Calculated properties

At the MS-B86bl level, BeSiSb2 (I-42d) shows an electron effective mass of 0.31 m₀. At the mTASK level, AgCuAl2Te4 (I-42m, #121) (remark: doubtful) shows an electron effective mass of 0.20 m₀. According to r2SCAN meta-GGA, Ti2Ru3Sb2 (R3m, #160) has an electron effective mass of 0.69 m₀. According to TASK, MgAs2 (I4122) (remark: doubtful) has an electron effective mass of 0.20 m₀.